{"compound": "Ti2Ge(101) surface", "space_group": "I4/mcm", "method": "r²SCAN", "r2SCAN molecular adsorption energy of H2O [eV]": -1.15}
{"compound": "TmFe4B(0001) surface", "space_group": "P6/mmm", "method": "r²SCAN", "r2SCAN molecular adsorption energy of H2O [eV]": -0.80}
{"compound": "ZrTaSb(001) surface", "space_group": "I4/mmm", "method": "r²SCAN", "r2SCAN molecular adsorption energy of H2O [eV]": -0.72}
{"compound": "Hf3TiN(11-1) surface", "space_group": "C2/m", "method": "r²SCAN", "r2SCAN molecular adsorption energy of H2O [eV]": -1.10}
{"compound": "TiCoGa(11-21) surface", "space_group": "P-62m", "method": "r²SCAN", "r2SCAN molecular adsorption energy of H2O [eV]": -1.02}
{"compound": "Co3B", "space_group": "Pnma", "system": "(110) surface", "method": "r²SCAN", "r2SCAN molecular adsorption energy of H2O [eV]": -0.76}
{"compound": "Ru4ZnP2", "space_group": "Pnma", "system": "(100) surface", "method": "r²SCAN", "r2SCAN molecular adsorption energy of H2O [eV]": -0.40}
{"compound": "ScCoGa5(112) surface", "space_group": "P4/mmm", "method": "r²SCAN", "r2SCAN molecular adsorption energy of H2O [eV]": -0.77}
{"compound": "HfBe2(10-11) surface", "space_group": "P6/mmm", "method": "r²SCAN", "r2SCAN molecular adsorption energy of H2O [eV]": -1.12}
{"compound": "LaRu4B4(130) surface", "space_group": "P42/n", "method": "r²SCAN", "r2SCAN molecular adsorption energy of H2O [eV]": -1.06}
{"compound": "UNi4Pt", "space_group": "F-43m", "system": "(111) surface", "method": "r²SCAN", "r2SCAN molecular adsorption energy of H2O [eV]": -0.76}
{"compound": "Hf2Zr2N3(31-1) surface", "space_group": "C2/m", "method": "r²SCAN", "r2SCAN molecular adsorption energy of H2O [eV]": -0.75}
{"compound": "Pd2Si", "space_group": "P-62m", "system": "(11-21) surface", "method": "r²SCAN", "r2SCAN molecular adsorption energy of H2O [eV]": -0.38}
{"compound": "K2InBi(110) surface", "space_group": "Pbcm", "method": "r²SCAN", "r2SCAN molecular adsorption energy of H2O [eV]": -0.72}
{"compound": "Pd16S7", "space_group": "I-43m", "system": "(110) surface", "method": "r²SCAN", "r2SCAN molecular adsorption energy of H2O [eV]": -0.90}
{"compound": "Ti2BeSi2(001) surface", "space_group": "C2/m", "method": "r²SCAN", "r2SCAN molecular adsorption energy of H2O [eV]": -0.64}
{"compound": "Cu2HgSnTe4(102) surface", "space_group": "I-42m", "method": "r²SCAN", "r2SCAN molecular adsorption energy of H2O [eV]": -0.67}
{"compound": "Cu3AsSe3S(20-1) surface", "space_group": "Cm", "method": "r²SCAN", "r2SCAN molecular adsorption energy of H2O [eV]": -0.51}
{"compound": "ErAgSn(10-12) surface", "space_group": "P63mc", "method": "r²SCAN", "r2SCAN molecular adsorption energy of H2O [eV]": -1.14}
{"compound": "ZrNi4Pd(111) surface", "space_group": "F-43m", "method": "r²SCAN", "r2SCAN molecular adsorption energy of H2O [eV]": -0.71}
{"compound": "NiGeSb(001) surface", "space_group": "Pbca", "method": "r²SCAN", "r2SCAN molecular adsorption energy of H2O [eV]": -0.28}
{"compound": "Ni4GeSi3", "space_group": "P21/m", "system": "(012) surface", "method": "r²SCAN", "r2SCAN molecular adsorption energy of H2O [eV]": -0.53}
{"compound": "TiFeB3(010) surface", "space_group": "Cmcm", "method": "r²SCAN", "r2SCAN molecular adsorption energy of H2O [eV]": -0.64}
{"compound": "ScZr4N5(001) surface", "space_group": "I4/m", "method": "r²SCAN", "r2SCAN molecular adsorption energy of H2O [eV]": -0.63}